Calculations on the (100) surface of Ag2GeS2Se in Cmc21 (17.7 Å film) with DFT-r2SCAN yield an E_surf of 0.2 J/m^2.
Calculations on a (101)-oriented CuAu-type NbIr surface (t_film = 9.1 Å) with DFT-r2SCAN (remark: doubtful: the cells may differ in a second way, such as a distortion that only some of them made, so their differences needn't come from the stated change) yield an E_surf of 2.5 J/m^2.
With DFT-PBEsol, we obtain for a (100)-oriented orthorhombic GaAl4P4As surface in Imm2 (t_film = 7.8 Å) an E_surf of 0.9 J/m^2.
Calculations on the (100) surface of Fr2NbSeBr5 in I4mm (3.8 Å film) with DFT-HSE06 yield an E_surf of 0.1 J/m^2.
Calculations on the (10-10) surface of V2Ru in P-3m1 (10.7 Å film) with DFT-r2SCAN yield an E_surf of 3.0 J/m^2.
With DFT-r2SCAN, we obtain for a (010)-oriented monoclinic PtPdTe2Se2 surface in Pc (t_film = 6.5 Å) an E_surf of 0.2 J/m^2.
With DFT-HSE06, we obtain for a (001)-oriented orthorhombic Ti5Ru6Sb surface in Immm (t_film = 6.5 Å) (remark: doubtful: it includes the strain energy of another functional's geometry) an E_surf of 3.2 J/m^2.
Calculations on a (110)-oriented cubic LiScIrSb surface in F-43m (t_film = 9.0 Å) with DFT-PBEsol yield an E_surf of 1.3 J/m^2.
Calculations on a (100)-oriented tetragonal Cs2NiCl5 surface in I4mm (t_film = 18.0 Å) with PET-OMat-S (machine-learned potential) yield an E_surf of 0.1 J/m^2.
Calculations on a (11-20)-oriented rhombohedral Ag4Cu3Al surface in R3m (t_film = 5.6 Å) with DFT (LDA) (remark: doubtful: it includes the strain energy of another functional's geometry) yield an E_surf of 1.6 J/m^2.
With r2SCAN-L, we obtain for the (001) surface of LaIrIn2 in Cmcm (16.3 Å film) (remark: doubtful: it includes the strain energy of another functional's geometry) an E_surf of 1.0 J/m^2.
With DFT (LDA), we obtain for a (11-20)-oriented trigonal Mg2Ag3In surface in P-3m1 (t_film = 9.4 Å) (remark: doubtful: it includes the strain energy of another functional's geometry) an E_surf of 1.0 J/m^2.
With MS0, we obtain for a (110)-oriented B2 LaAg surface (t_film = 10.6 Å) (remark: doubtful: it includes the strain energy of another functional's geometry) an E_surf of 0.8 J/m^2.
Calculations on the (001) surface of TiGeO4 in P21/c (7.4 Å film) with AM05 (remark: doubtful: it includes the strain energy of another functional's geometry) yield an E_surf of 1.2 J/m^2.
With r2SCAN+SOC, we obtain for a (11-20)-oriented rhombohedral Ti2InN surface in R-3m (t_film = 4.6 Å) an E_surf of 1.8 J/m^2.
With DFT-PBEsol, we obtain for a (110)-oriented tetragonal Ir4Rh5 surface in I4/mmm (t_film = 11.4 Å) an E_surf of 3.2 J/m^2.
Calculations on a (11-20)-oriented rhombohedral FeCo2Ni4 surface in R3m (t_film = 4.9 Å) with MACE-MPA-0 (machine-learned potential) yield an E_surf of 2.5 J/m^2.
Calculations on a (100)-oriented monoclinic Au2Cu8Ge surface in C2/m (t_film = 12.6 Å) with MS-B86bl (remark: doubtful: it includes the strain energy of another functional's geometry) yield an E_surf of 1.1 J/m^2.
Calculations on a (110)-oriented monoclinic SrCu3Ge2 surface in C2/m (t_film = 3.9 Å) with DFT-HSE06 (remark: doubtful: it includes the strain energy of another functional's geometry) yield an E_surf of 1.0 J/m^2.
Calculations on a (10-10)-oriented hexagonal Sc3PtZn3Si2 surface in P-62m (t_film = 5.6 Å) with HSE12s (remark: doubtful: it includes the strain energy of another functional's geometry) yield an E_surf of 1.7 J/m^2.
With PET-OMat-S (machine-learned potential), we obtain for the (11-20) surface of CsFeGaF6 in P312 (10.8 Å film) an E_surf of 0.3 J/m^2.
Calculations on a (110)-oriented tetragonal Y2PtAg surface in P4/mmm (t_film = 7.4 Å) with DFT-PBEsol yield an E_surf of 1.1 J/m^2.
Calculations on a (10-11)-oriented rhombohedral RhPt3Pd3 surface in R-3 (t_film = 11.4 Å) with DFT-PBEsol yield an E_surf of 2.5 J/m^2.
Calculations on a (100)-oriented triclinic Nb4Ru5Ir surface in P-1 (t_film = 8.9 Å) with PET-OMAD-S (machine-learned potential) yield an E_surf of 2.5 J/m^2.